DFT (r2SCAN) gives SnWO4 (stannous tungstate) [P21/c] a mean phonon frequency (Sn) of 108 cm-1, a mean phonon frequency (W) of 191 cm-1 and a mean phonon frequency (O) of 439 cm-1.
DFT (r2SCAN) predicts that ν-neodymium orthoborate has a mean phonon frequency (Nd) of 144 cm-1, a mean phonon frequency (B) of 897 cm-1 and a mean phonon frequency (O) of 477 cm-1.
DFT (r2SCAN) gives Mg3(BO3)F3 [P63/m] a mean phonon frequency (Mg) of 346 cm-1, a mean phonon frequency (B) of 912 cm-1, a mean phonon frequency (O) of 522 cm-1 and a mean phonon frequency (F) of 323 cm-1.
r²SCAN+rVV10 gives In4SnSe8 [R3m] a mean phonon frequency (In) of 113 cm-1, a mean phonon frequency (Sn) of 124 cm-1 and a mean phonon frequency (Se) of 140 cm-1.
DFT (r2SCAN) gives CuF3 [R-3c] a mean phonon frequency (Cu) of 284 cm-1 and a mean phonon frequency (F) of 321 cm-1.
DFT (r2SCAN) gives ScZr6N8 [Fm-3m] a mean phonon frequency (Sc) of 324 cm-1, a mean phonon frequency (Zr) of 198 cm-1 and a mean phonon frequency (N) of 479 cm-1.
DFT (r2SCAN) predicts that 2H delafossite AuAlO2 has a mean phonon frequency (Au) of 115 cm-1, a mean phonon frequency (Al) of 410 cm-1 and a mean phonon frequency (O) of 501 cm-1.
DFT (r2SCAN) gives BaCu3O4 [Cmmm] a mean phonon frequency (Ba) of 99 cm-1, a mean phonon frequency (Cu) of 219 cm-1 and a mean phonon frequency (O) of 379 cm-1.
DFT (r2SCAN) gives Ba2Si (dibarium silicide) [Fm-3m] a mean phonon frequency of 99 cm-1, a Debye temperature of the mean phonon frequency of 189 K, a widest phonon gap of 42 cm-1, a zero point energy of 18.4 meV/atom and an isochoric specific heat at 298 K of 0.241 J/(g K).
r²SCAN+rVV10 gives cinnabar-type mercuric selenide a mean phonon frequency (Hg) of 67 cm-1 and a mean phonon frequency (Se) of 140 cm-1.
DFT (r2SCAN) gives LaBiAl2O6 [Imm2] a mean phonon frequency (La) of 131 cm-1, a mean phonon frequency (Bi) of 100 cm-1, a mean phonon frequency (Al) of 418 cm-1 and a mean phonon frequency (O) of 432 cm-1.
r²SCAN+U+rVV10 gives molysite (FeCl3) [R-3] a mean phonon frequency (Fe) of 187 cm-1 and a mean phonon frequency (Cl) of 187 cm-1.